Formula & Symmetry & Functional & Result \\
\hline
C14H13NO3S & P-1 & r2SCAN+SOC & hole-band spin splitting 0.00 meV; α (VB spin splitting) 0.00 eV Å; spin splitting Δ_CB 0.00 meV; conduction-band spin-splitting coefficient α 0.00 eV Å \\
Hf2AsSe2 & No. 166 & r2SCAN+rVV10 & atomic volume 22.8 Å^3/atom \\
CdCoTeO6 & No. 163 & r2SCAN+U & electron mass m* in the basal (ab) plane 4.3 m_e \\
K2AcUS4 & No. 10 & r2SCAN+rVV10 & calculated minimum direct band gap 0.18 eV; calculated SOC-corrected band gap 0.00 eV \\